Ge5Si2C (P3m1) (-1.5% uniaxial strain along [11-20]) was studied in DFT-r2SCAN, where its density of states within about 0.2 eV of the Fermi energy equals 0.063 states/eV per atom, its strain energy equals 1.982 meV per atom and its uniaxial stress σ (positive in tension) equals -2.223 GPa.

Within LDA (VWN), beta-germanium nitride is found to have a calculated bandgap energy of 2.14 eV.

As2GeO5 (Cmc21) was studied in DFT-PBEsol, where its reciprocal of the direction-averaged inverse hole effective mass equals 1.796 mₑ.

Within DFT-PBEsol, AgClSSr (P4/nmm) (-2.4% uniaxial strain along [001]) (remark: doubtful) is found to have an ε(0) of 25.2.

Within mBEEF, AgHfTa (P4/nmm) is found to have a volume per atom of 18.3 Å³/atom.

Within DFT-HSE06, L21 Cu2InY is found to have a density of states within about 0.2 eV of the Fermi energy of 0.269 states/eV per atom and an avg. Fermi velocity v_F of 8.301 10⁵ m/s.

Within DFT-PBEsol, Ag2Mo2RhRu3 (Amm2) is found to have a volume per atom of 14.5 Å³/atom.

W8Al3C (P422) was studied in DFT (LDA) (remark: doubtful: it includes the strain energy of another functional's geometry), where its heat of formation equals 0.30 eV atom⁻¹.